{"compound": "AlAsIn5N5", "space_group": "P3m1, no. 156", "method": "GGA-PBEsol", "calculated energy separation between the highest filled and lowest empty states [eV]": 0.018}
{"compound": "NaInSb", "space_group": "P1", "system": "neutral Na interstitial, 36-atom cell", "method": "GGA-PBEsol", "calculated energy separation between the highest filled and lowest empty states [eV]": 0.000}
{"compound": "AlGa7N5P3", "space_group": "Pm, no. 6", "system": "C at the N position (site 1 of 5), 1 in every 10 substituted", "method": "r²SCAN", "calculated energy separation between the highest filled and lowest empty states [eV]": 0.000}
{"compound": "Al6GaN3P4", "space_group": "R3m, no. 160", "method": "r²SCAN+D3(BJ)", "calculated energy separation between the highest filled and lowest empty states [eV]": 0.000}